Calculated properties

According to HSE06, Cu4AuHf (F-43m) has a volume of 13.9 Å³ per atom. At the r²SCAN level, KNa2As (Immm) shows a highest zone-centre vibration of the computed cell of 202.6 cm⁻¹. At the PBEsol level, ordered In0.6Al0.4P (I-4m2) ((001)-plane biaxial strain: +2%, cell clamped out of plane) (remark: doubtful) shows a static dielectric constant of 13.1. Experiment gives Al2ZnTe4 (defect chalcopyrite, I-4) a density of 4.95 g/cm³ (structure uncertain). At the r²SCAN level, Al2ZnTe4 (Fd-3m) shows a density of 5.423 g/cm³, a mean distance to the nearest neighbour of 2.704 Å, a lattice constant a of 11.55 Å and a shortest distance from Zn to another atom of 2.666 Å. At the rVV10 level, Bi2SSeTe (P21/m) shows a bulk modulus of 32 GPa. According to r2SCAN+D3(BJ)-ATM, KPdO6Br (P312) has a formation energy of -0.36 eV per atom. At the r²SCAN level, Ca3MgAs2N6 (P1) shows a mean electronic relative permittivity of 4.610 and a long-wavelength refractive index (mean over directions) of 2.147. At the PBEsol level, HgMg2S2Se (R3m) shows a volume of 24.6 Å³ per atom. At the LDA level, NbFeF6 (Fm-3m) (-1% isotropic strain within the (001) plane) shows a density of states within about 0.2 eV of the Fermi level of 0.524 states/eV per atom, a spin polarisation near the Fermi level of -99.99 %, a largest spin moment on one atom of 3.524 μB, an energy relative to the unstrained cell of 2.467 meV/atom and a mean in-plane stress, positive in tension of -2.739 GPa. At the PET-OMAD-S (machine-learned potential) level, W2TaN3 (P31m) (remark: without LO-TO splitting) shows a highest zone-center phonon frequency of 726 cm⁻¹. At the HSE06 level, ordered Rb0.5K0.5SbS2 (C2) ((001)-plane biaxial strain: +1.6%, cell clamped out of plane) shows a mean distance to the nearest neighbour of 2.652 Å, a shortest distance from Rb to its first shell of neighbours of 3.349 Å and a longest distance from Rb to its first shell of neighbours of 3.416 Å. According to PBEsol+SOC, In2CuAsSe2 (I-4m2) has a volume of 25.4 Å³ per atom.